Within PET-MAD-S 1.6 (machine-learned potential), a two-dimensional crystal of ordered In0.5Ga0.5Te is found to have an in-plane ⟨Y_2D⟩ of 48.68 N/m.
Within DFT-PBE, C_i^0 in TiAg (P4/nmm) (supercell size: 32 atoms) is found to have a density of states within about 0.4 eV of the Fermi energy of 0.574 states/eV per atom.
the (11-20) PbGeCSi surface (P3m1) (5.7 Å thin film) was studied in optB88-vdW, where its density of states within about 0.2 eV of the Fermi energy equals 0.399 states/eV per atom.
Within HSE06+D4, the (11-20) ordered GaAs0.5Sb0.5 surface (P3m1) (4.2 Å thin film) is found to have an ionisation energy of 5.7 eV.